LAK run on α-ditungsten carbide (P3̄m1) finished: formation energy = 0.1 eV per atom [experiment: formation enthalpy -26.4 kJ/mol (298 K)]
HSE06 run on CuTlO₂ (R3̄m) finished: lowest zone-center optical phonon frequency (negative if imaginary) = 109.3 cm-1
PET-OMat-S (machine-learned potential) run on Y₄Rh₄Pb₃Si (I4mm) finished: formation energy = -0.6 eV per atom
LDA+U run on Sr₂MnZnO₂Se₂ (Cm) finished: largest atomic spin magnetic moment = 4.446 Bohr magnetons
HSE06 run on CaRuRhP₂ (I4̄m2) finished: bulk modulus B0 = 146 GPa
r2SCAN run on calcium gallate (P2₁/m), in the CaAl₂O₄ lattice finished: total (electronic + ionic) dielectric constant = 10 [experiment: unstrained CaGa2O4 (phase not stated): static permittivity 10.6 (ceramic, at microwave frequency, sintered at 1275 C)]
r2SCAN run on BaPdZn₂ (R3̄m) finished: density of states N(E) averaged over approximately EF ± 0.2 eV = 0.573 states/eV per atom, average band velocity magnitude at EF = 5.097 10⁵ m/s, direction-averaged Drude plasma frequency = 4.746 eV, bare in-plane plasma frequency ωp,ab = 5.519 eV, intraband plasma energy for polarisation parallel to the c axis = 2.577 eV, (ρλ)_avg over directions = 15.43 10⁻¹⁶ Ω m²
HSE06 run on AgRuAu2 (I-4m2) finished: elastic stiffness c13 = 124.7 GPa, elastic stiffness c33 = 164.5 GPa, elastic stiffness c44 = 61.07 GPa, largest atomic spin magnetic moment = 2.433 Bohr magnetons, ν (Hill average) = 0.395, polycrystalline longitudinal sound velocity = 3.503 km s⁻¹
PET-OMAD-S+D3(BJ) (machine-learned potential) run on Hf₂TiS₅Se (Cm), +4.5% strain along the [100] axis, no transverse cell relaxation (remark: without LO-TO splitting) finished: top zone-centre optical mode = 334 cm-1
PBEsol run on InAlSb₂ (R3m), uniaxial [112̄0] strain of +0.8% (remark: without LO-TO splitting) finished: top zone-centre optical mode = 313 cm-1
rev-vdW-DF2 run on Mo₂ReS₅Te (Cm) (remark: doubtful: it includes the strain energy of another functional's geometry) finished: formation energy = -0.7 eV per atom
BEEF-vdW run on niobium diboride (Pmmn), in the WB₂ lattice finished: density of states N(E) averaged over approximately EF ± 0.2 eV = 0.601 states/eV per atom
PBEsol run on Ca₂SSe (R3m) finished: lowest zone-center optical phonon frequency (negative if imaginary) = 128.8 cm-1, direction-averaged lattice contribution to the thermal conductivity at 300 K = 5.632 W/mK, in-plane (⊥ c) lattice thermal conductivity at 300 K = 6.097 W/mK, lattice contribution to the c-axis thermal conductivity at 300 K = 4.701 W/mK, directionally averaged lattice thermal conductivity at 300 K without isotope scattering = 5.845 W/mK
optB88-vdW run on cubic scandium nitride finished: density of states N(E) averaged over approximately EF ± 0.2 eV = 0.019 states/eV per atom
r2SCAN run on CsCuI2 (P4/nmm) (remark: without LO-TO splitting) finished: top zone-centre optical mode = 154 cm-1
DD-RSH-CAM run on CaAl₂Ge₂O₈ (P3̄), in the SrAl₂Ge₂O₈ lattice finished: calculated lowest direct band-gap energy E_dir = 8.203 eV
PET-OMAD-S (machine-learned potential) run on SrPd₃PtAg (R3m) finished: shear sound speed (polycrystalline) = 2.071 km s⁻¹, Debye temperature derived from elastic moduli = 264.5 K
r2SCAN run on Al₂Tl₂OSe₃ (P3m1) finished: lowest zone-center optical phonon frequency (negative if imaginary) = -168.6 cm-1
HSE06+D3(BJ) run on Ge₄SF₆ (R3) finished: CBM effective mass = 0.91 mₑ
PET-OMAD-S+D3(BJ) (machine-learned potential) run on Al₄Se₃S₃ (Cm) finished: cell volume per atom = 20 Å³/atom
r2SCAN run on TaTiN₂ (P31m) finished: density of states N(E) averaged over approximately EF ± 0.4 eV = 0.372 states/eV per atom
HSE06 run on Mg₂CuGaSe₄ (I4̄2m) finished: calculated lowest direct band-gap energy E_dir = 2.219 eV
LDA run on Mg₃ZnO₄ (R3̄m) finished: formation energy = -2.9 eV per atom
evGW0@r2SCAN run on ScAlN₂ (Cmmm) finished: calculated energy gap = 2.2 eV
MACE-MPA-0 (machine-learned potential) run on Ta₄SnC₂P (P6̄m2) (remark: without LO-TO splitting) finished: top zone-centre optical mode = 509 cm-1
PBEsol run on Ba₂AuO₂Cl (R3̄m), (112̄0) in-plane biaxial strain of +2%, no out-of-plane cell relaxation (remark: without LO-TO splitting) finished: top zone-centre optical mode = 579 cm-1
LDA run on trigonal barium disilicide, at a pressure of 2 GPa (remark: doubtful) finished: average band velocity magnitude at EF = 5.861 10⁵ m/s
r2SCAN run on Ag4In (I4/m) finished: density of states N(E) averaged over approximately EF ± 0.4 eV = 0.269 states/eV per atom
PET-OMat-S (machine-learned potential) run on Mg₂Sc₂Cd₃Zn (P4̄m2) finished: bulk modulus B0 = 57 GPa
rVV10 run on SbTeS₂ (P1) finished: ρ = 4.589 g cm⁻³, average nearest-neighbor distance = 2.518 angstrom, length of lattice vector a = 4.192 angstrom, lattice constant b = 6.462 angstrom, cell parameter along the c axis = 8.710 angstrom, mean distance d_avg of the 3 nearest atoms from the Sb site = 2.616 angstrom
PBEsol run on Fe₂NiSn (F4̄3m) finished: magnetic moment per atom = 1.3 Bohr magnetons per atom
PET-OMAD-S (machine-learned potential) run on Ta4Nb3 (P6/mmm) finished: cell volume per atom = 18 Å³/atom